We ran PBEsol on the Zr4WZn3 (110) surface in P4/mmm (9.5 Å slab) and found that its work function is 4.2 eV. We ran LDA on a (110) film of Rb3Bi (about 10 Å thick, with K for the outermost Rb) (remark: doubtful) and found that its work function is 3.0 eV. When the TaCo2NiSi5 (11-20) surface in P3m1 (5.7 Å slab) is calculated with PBEsol, the work function is 4.8 eV. We ran HSE06 on a slab model of the (001) surface of Ni4Au2Sn7 (about 8 Å thick, orientation given in the ordered crystal's axes, with lead in place of the outermost tin) and found that its work function is 4.5 eV.